Simulation summary

At the r2SCAN meta-GGA level, S at the Σ5 (210)[001] symmetric tilt grain boundary in fcc Au (most stable site, one solute atom per 0.76 nm²) shows a nearest Au neighbour distance from the S solute of 2.40 Å, a q$_{Bader}$ of the S solute of -0.33 e and a Voronoi volume of the S solute of 18.5 Å³.